Crystal & System & Functional & Remark & Result \\
\hline
3C-SiC (space group F-43m) doped with 3.0×10²¹ cm⁻³ S occupying 6.25% of the Si sites & non-SOC calculation, ordered array of charge-neutral dopants, undoped r2SCAN cell parameters, dopant point group 3m & LAK on r²SCAN geometries & not checked against measurements; another form is close in energy, and other methods may prefer it & computed mean energy of the impurity band in the gap (above the valence band edge) 1.43 eV; computed bottom of the impurity band in the gap (above the valence band edge) 1.04 eV; computed top of the impurity band in the gap (above the valence band edge) 1.59 eV; filling of the impurity band in the gap 100 %; share on S of the impurity band in the gap 24 %; share on S's neighbors of the impurity band in the gap 40 % \\
GaN (space group P63mc) doped with 2.7×10²¹ cm⁻³ P (6.25% of the N sublattice) & regularly spaced neutral dopants, constrained to the pristine r2SCAN cell, no SO coupling & HSE06 on r²SCAN geometries & not checked against measurements; the valence band edge is ill-defined & computed mean energy of the impurity band in the gap (above the valence band edge) 0.42 eV; computed bottom of the impurity band in the gap (above the valence band edge) -0.22 eV; computed top of the impurity band in the gap (above the valence band edge) 0.90 eV; filling of the impurity band in the gap 100 %; share on P of the impurity band in the gap 30 %; share on P's neighbors of the impurity band in the gap 23 % \\